a-InGaZnO4, O atom (bonded to 2 Ga and 1 Zn at 1.81 to 2.08 Å), defect-free, quenched sample 5
functional: DFT (r2SCAN)
remark: such values missed their lab check; a learned potential made the glass
quadrupole coupling C_Q of ¹⁷O: 3.40 MHz
field-gradient asymmetry η: 0.54